Simulation summary

formula; case; theory; remark; result
the reaction CH3CH2CH* → CH3CH2C* + H* on Ru(10-11); -; harmonic transition-state theory on rev-vdW-DF2; this method missed its lab check on barriers; "lg(k_fwd/s⁻¹) at 200 °C 11.5; lg(k_fwd/s⁻¹) at 300 °C 11.8; lg(k_fwd/s⁻¹) at 400 °C 12.0; log10 of the backward rate constant in site⁻¹ s⁻¹ at 300 °C and unit coverages 3.1"
Ga-doped m-ZrO2 (P21/c), 12.5 cat% Ga, with 3.12% compensating O vacancies; fully relaxed, single Zr28Ga4O62 SQS; r2SCAN+rVV10; "not checked against measurements; the polar phase is strongly distorted"; total energy difference with respect to the polar Pca2_1 polymorph -8.9 meV per formula unit